First-principles data

r²SCAN+D3(BJ)+SOC predicts that YSn3 in #225 (pressure: 3 GPa) has an average DOS within approximately ±0.2 eV of the Fermi level of 0.661 states/eV per atom.

optB88-vdW gives Zr3BC2 in I4/mmm (at 16 GPa) a calculated Eg of 0.00 eV.